Simulation summary

interstitial O near the interface of SiO2 on Si(111), 6.2 Å into the amorphous SiO2 from interface 1, bonded to 2 Si at charge 0, bonded to 2 Si at charge -2, Fermi level at the VBM of Si, against O2 molecules; HSE06 (remark: one site in one model; includes a wider rearrangement of the stack; not converged with the cell's size; its depth differs with its charge; not checked against measurements); E_form(q = -2): 2.29 eV
CH3CHCH on the (101) face of Al/Cu-terminated θ-CuAl2; rev-vdW-DF2 (remark: this method missed its lab check); formation energy ΔEf with respect to gaseous CH4 and H2: 2.45 eV
CHCHCHC adsorbed on Ir(100); rev-vdW-DF2 (remark: this method missed its lab check); formation energy ΔEf with respect to gaseous CH4 and H2: 3.14 eV
cyclo[CH2CH2CH2CH2CH2CH2CH2CH] adsorbed on Rh(100); optB88-vdW//rev-vdW-DF2 (remark: the same calculation in rev-vdW-DF2 missed its lab check); formation energy ΔEf with respect to gaseous CH4 and H2: 5.03 eV
HCO on Mo(321) in the presence of preadsorbed acac (1.8 ligands/nm²), 1.67 nm² cell, acac: acetylacetonate; RPBE//rev-vdW-DF2 (remark: the same calculation in rev-vdW-DF2 missed its lab check on clean surfaces; the layer has a lower arrangement that the search missed); reaction energy to form it from the gases CH4, H2O and H2: 1.02 eV
aluminum in place of silicon close to where SiO2 meets the polar surfaces of the 4H polytype of SiC, 1.3 Å into the amorphous SiO2 from interface 2, the C face, (000-1), of 4H-SiC against SiO2, at a site bonded to 1 C + 3 O, Fermi level at the VBM of 4H-SiC, against fcc Al and Si; HISS (remark: one site in one model; a hybrid's energy for a metal is a doubtful reference; not checked against measurements); E_form(q = +1): 1.84 eV; E_form(q = 0): 2.21 eV; E_form(q = -1): 2.88 eV
N_O point defect close to the interface of amorphous SiO2 on amorphous InGaZnO4, 1.3 Å into the amorphous InGaZnO4 from interface 1, at a site bonded to 1 Ga + 2 In, Fermi level at the VBM of amorphous InGaZnO4, against N2 molecules and O2 molecules; r2SCAN (remark: one site in one model; includes a wider rearrangement of the stack; an unsure charge correction; not checked against measurements); E_form(q = +4): 0.72 eV
CH3CH(CH3)NCCH3 adsorbed on Co/Si-terminated CoSi2(110); rev-vdW-DF2 (remark: this method missed its lab check); reaction energy to form it from the gases CH4, NH3 and H2: 3.02 eV